First-principles data

| crystal | system | functional | remark | isotropic ⁶⁹Ga hyperfine coupling a [MHz] | axial ⁶⁹Ga hyperfine coupling b (A∥ = a + 2b) [MHz] |
|---|---|---|---|---|---|
| wurtzite gallium nitride | (Ca_Ga–In_Ga) defect complex, charge +1, spin 1, about Cs symmetry, nucleus: Ga with 4 N at 1.93 to 1.96 Å, 1.96 Å from the atom with the most spin, mean of 2 alike | PBEsol on HSE06 geometries | the isotropic part lacks core polarization | -28.3 | 1.09 |